DFT results

GFN1-xTB (tight binding) run on SnGeC14 (space group Imm2) finished: atomic volume = 7.5 A^3/atom
DFT (PBEsol) run on SiGe (space group P3m1) finished: atomic volume = 21.4 A^3/atom
MACE-MPA-0 (machine-learned potential) run on InGa2AlP4 (space group R3m) finished: atomic volume = 22.3 A^3/atom
PW91 run on SrPbZr2O6 (space group P4/mmm) finished: atomic volume = 14.6 A^3/atom